DFT results

D019 Mn₃Ge
functional: PBEsol+DMFT
largest long-lived d-shell local moment in the paramagnetic state: 3.069 μ_B
instantaneous d-shell moment (maximum over sites): 3.357 μ_B

trigonal Cs₂CoS₂F (space group P-3m1)
functional: PBEsol+DMFT
largest long-lived d-shell local moment in the paramagnetic state: 0.000 μ_B
instantaneous d-shell moment (maximum over sites): 1.320 μ_B

(010) orthorhombic Pd₂NiTe₂ surface (space group Ibam), 5.6 Å film
functional: PBEsol+DMFT
largest long-lived d-shell local moment in the paramagnetic state: 0.108 μ_B
instantaneous d-shell moment (maximum over sites): 1.006 μ_B
quasiparticle mass renormalization: 1.207

(001) tetragonal VW₂ surface (space group I4/mmm), 4.6 Å film
functional: PBEsol+DMFT
largest long-lived d-shell local moment in the paramagnetic state: 0.096 μ_B
instantaneous d-shell moment (maximum over sites): 1.712 μ_B
quasiparticle mass renormalization: 1.034

orthorhombic MgVO₃ (space group Cmcm)
functional: PBEsol+DMFT
largest long-lived d-shell local moment in the paramagnetic state: 1.014 μ_B
instantaneous d-shell moment (maximum over sites): 1.586 μ_B

MgCo6P4 (space group P-6m2)
functional: PBEsol+DMFT
largest long-lived d-shell local moment in the paramagnetic state: 0.171 μ_B
instantaneous d-shell moment (maximum over sites): 1.368 μ_B

triclinic V₃S₅ (space group P1)
functional: PBEsol+DMFT
largest long-lived d-shell local moment in the paramagnetic state: 2.276 μ_B
instantaneous d-shell moment (maximum over sites): 2.611 μ_B

cubic Pd₂CuAs (space group Fm-3m)
functional: PBEsol+DMFT
largest long-lived d-shell local moment in the paramagnetic state: 0.018 μ_B
instantaneous d-shell moment (maximum over sites): 0.707 μ_B